According to r2SCAN+rVV10, Cs2KAcBr6 [P21/c, monoclinic] has a centre of gravity of the occupied Ac 5f states with respect to the top of the valence band of -0.39 eV, a number of 4p electrons per bromine atom in filled states of 5.6 and a centre of gravity of the occupied Br 4p states with respect to the top of the valence band of -0.58 eV. According to r2SCAN+rVV10, Janus SnSeS has a centre of gravity of the occupied S 3p states with respect to the top of the valence band of -2.22 eV. According to r2SCAN+U, ordered K0.5Na0.5PuBr4 [P2/m, monoclinic] has a centre of gravity of the occupied Br 4p states with respect to the top of the valence band of -1.78 eV. According to r2SCAN+rVV10, BaSrPbCl6 [P-31c, trigonal] has a centre of gravity of the occupied Cl 3p states with respect to the top of the valence band of -1.48 eV. At the r2SCAN+rVV10 level, Tl2SrTe2 [R-3m, rhombohedral] shows a centre of gravity of the occupied Te 5p states with respect to the top of the valence band of -2.12 eV. At the r²SCAN level, Y4AlSbS9 [Aea2, orthorhombic] shows a centre of gravity of the occupied S 3p states with respect to the top of the valence band of -2.01 eV. At the r2SCAN+rVV10 level, Rb2Sn3Cl8 [C2/m, monoclinic] shows a centre of gravity of the occupied Cl 3p states with respect to the top of the valence band of -2.49 eV. At the r2SCAN+rVV10 level, VSbS3 [Pnma, orthorhombic] shows a centre of gravity of the occupied S 3p states with respect to the top of the valence band of -3.56 eV. At the r2SCAN+rVV10 level, Cs2KAmCl6 [Fm-3m, cubic] shows a centre of gravity of the occupied Am 5f states with respect to the top of the valence band of -0.63 eV, a number of 3p electrons per chlorine atom in filled states of 5.6 and a centre of gravity of the occupied Cl 3p states with respect to the top of the valence band of -2.63 eV. According to r2SCAN+rVV10, Ca5In2Sb6 [Pbam] has a centre of gravity of the occupied Sb 5p states with respect to the top of the valence band of -2.20 eV. At the r²SCAN level, ordered ZnSiSb0.5As1.5 [C2, monoclinic] shows a centre of gravity of the occupied Sb 5p states with respect to the top of the valence band of -2.69 eV, a number of 4s electrons per arsenic atom in filled states of 1.6, a centre of gravity of the occupied As 4s states with respect to the top of the valence band of -11.22 eV, a number of 4p electrons per arsenic atom in filled states of 4.0 and a centre of gravity of the occupied As 4p states with respect to the top of the valence band of -3.26 eV. At the r2SCAN+rVV10 level, Cs2Ag2UTe4 [C2/m] shows a centre of gravity of the occupied U 5f states with respect to the top of the valence band of -0.81 eV, a number of 5s electrons per tellurium atom in filled states of 1.7, a centre of gravity of the occupied Te 5s states with respect to the top of the valence band of -10.92 eV, a number of 5p electrons per tellurium atom in filled states of 4.7 and a centre of gravity of the occupied Te 5p states with respect to the top of the valence band of -2.27 eV. According to r2SCAN+rVV10, C18H48Ge4Si [R3, rhombohedral] has a centre of gravity of the occupied C 2p states with respect to the top of the valence band of -3.93 eV, a number of 1s electrons per hydrogen atom in filled states of 0.7 and a centre of gravity of the occupied H 1s states with respect to the top of the valence band of -5.05 eV. According to r2SCAN+U, ordered K0.5Li0.5NpCl4 [P-1, triclinic] has a centre of gravity of the occupied Cl 3p states with respect to the top of the valence band of -3.10 eV. According to r2SCAN+rVV10, AuIn5Se8 [P-42m, tetragonal] has a centre of gravity of the occupied Se 4p states with respect to the top of the valence band of -3.00 eV. At the r2SCAN+rVV10 level, GaTeSe2 [P1] shows a centre of gravity of the occupied Te 5p states with respect to the top of the valence band of -2.71 eV, a number of 4p electrons per selenium atom in filled states of 4.4 and a centre of gravity of the occupied Se 4p states with respect to the top of the valence band of -2.57 eV. At the r2SCAN+rVV10 level, YAgTe2 [P21/c, monoclinic] shows a centre of gravity of the occupied Te 5p states with respect to the top of the valence band of -2.41 eV. According to r2SCAN+rVV10, Tl2AgBrCl2 [Cmcm, orthorhombic] has a centre of gravity of the occupied Br 4p states with respect to the top of the valence band of -2.23 eV, a number of 3p electrons per chlorine atom in filled states of 5.5 and a centre of gravity of the occupied Cl 3p states with respect to the top of the valence band of -2.71 eV. According to r2SCAN+rVV10, LaVSe4 [P-1, triclinic] has a centre of gravity of the occupied Se 4p states with respect to the top of the valence band of -2.02 eV. At the r2SCAN+rVV10 level, Cs2NaAsBr6 [Fm-3m] shows a centre of gravity of the occupied Br 4p states with respect to the top of the valence band of -1.42 eV. At the r2SCAN+rVV10 level, BaNdAgTe2Se [Cmcm, orthorhombic] shows a centre of gravity of the occupied Te 5s states with respect to the top of the valence band of -10.43 eV, a number of 5p electrons per tellurium atom in filled states of 4.9, a centre of gravity of the occupied Te 5p states with respect to the top of the valence band of -1.90 eV, a number of 4p electrons per selenium atom in filled states of 5.0 and a centre of gravity of the occupied Se 4p states with respect to the top of the valence band of -2.68 eV. According to r2SCAN+rVV10, Sr3SnAs4 [Pnma, orthorhombic] has a centre of gravity of the occupied As 4p states with respect to the top of the valence band of -2.15 eV. At the r2SCAN+rVV10 level, CsCrP2Se3S4 [C2, monoclinic] shows a centre of gravity of the occupied Se 4p states with respect to the top of the valence band of -2.34 eV, a number of 3p electrons per sulfur atom in filled states of 4.6 and a centre of gravity of the occupied S 3p states with respect to the top of the valence band of -2.59 eV. At the r2SCAN+U+rVV10 level, RbTl2CuCl5 [I422, tetragonal] shows a centre of gravity of the occupied Cu 3d states with respect to the top of the valence band of -3.76 eV, a number of 3p electrons per chlorine atom in filled states of 5.5 and a centre of gravity of the occupied Cl 3p states with respect to the top of the valence band of -2.13 eV.